* monoclinic hafnium dioxide (space group #14), N_{O}-Hᵢ pair, charge -1, spin 1/2, on the O site with 3 Hf at a mean 2.08 Å, about C1 symmetry, nucleus: Hf with 6 O at 2.11 to 2.25 Å, 1 N at 2.15 Å and 1 H at 2.39 Å, with the most spin: HSE06 hybrid DFT (remark: hardly checked against measurements for such a metal; this charge is never the stable one; the orbital term is left out, and may be large; the isotropic part lacks core polarization) principal ¹⁷⁷Hf hyperfine value (smallest in size) -10.5 MHz, principal ¹⁷⁷Hf hyperfine value (middle in size) -25.0 MHz, principal ¹⁷⁷Hf hyperfine value (largest in size) -33.2 MHz